Simulation summary

According to rev-vdW-DF2, AlH(CH3) on θ-CuAl2(101), Al/Cu termination (remark: this method missed its lab check) has a formation energy (against Al(s) and CH4(g)) of 0.10 eV. At the HSE06 level, interstitial F in amorphous In-Ga-O with an In/Ga atomic ratio of 1/1 (mean over 4 sites with 3 In around the defect's anion, Fermi level at the conduction band minimum, against ½F2) (remark: a learned potential made the glass; not checked against measurements) shows a formation energy (charge -1) of -2.88 eV.